Simulation summary

crystal, space group, system, theory, result
rhombohedral MgHgTe2, R3m, -, HSE06+SOC, intrinsic Seebeck coefficient at 600 K with DOS scattering -625 uV/K; intrinsic Seebeck coefficient at 900 K with DOS scattering -416 uV/K
monoclinic SnNb2O6, C2/c, holes, HSE06+SOC, (PF/τ)_max (300 K) 6.5 ×10¹⁰ W/(m K² s); (PF/τ)_max (600 K) 14 ×10¹⁰ W/(m K² s); (PF/τ)_max (900 K) 20 ×10¹⁰ W/(m K² s)
Zr(HPO3)2, P-3, -, r²SCAN+rVV10, root-mean-square displacement of Zr along one axis at 298 K 0.099 Å; root-mean-square displacement of H along one axis at 298 K 0.179 Å; root-mean-square displacement of P along one axis at 298 K 0.094 Å; root-mean-square displacement of O along one axis at 298 K 0.143 Å
LaSeF, Pnma, at 300 K, r²SCAN+rVV10, cutoff frequency for 50% of the phonon heat transport 39 cm⁻¹; cutoff frequency for 90% of the phonon heat transport 124 cm⁻¹
BaGa2Te2Se2, Cccm, -, r²SCAN and r²SCAN+rVV10, high-frequency relative permittivity 6.45; lattice contribution to the static dielectric constant 3.89; refraction index 2.54; optical birefringence 0.478; normal-incidence reflectivity from ε_∞ 0.189; optical polarizability 34.7 Å³ per formula unit
tetragonal TiNb5Ir2, P-4m2, -, r²SCAN, SC gap 0.024 meV; superconducting London penetration depth 55 nm; SC coherence length (ξ) 2900 nm; electronic specific heat coefficient γ including electron-phonon enhancement 14 mJ/(K² mol of formula units); density of states at the Fermi level for both spins 0.54 per eV per atom; plasma frequency 4.2 eV
monoclinic Ca2ZrSi4O12, P2_1/m, -, r²SCAN, specific heat at constant volume at 298 K 0.667 J g⁻¹ K⁻¹
orthorhombic CuInTeS, I2_12_12_1, evaluated at temperature T = 300 K, r²SCAN+rVV10, median MFP of heat-carrying phonons 100 nm; median velocity of the phonons responsible for heat conduction 1.9 km/s; median lifetime of the phonons responsible for heat conduction 46 ps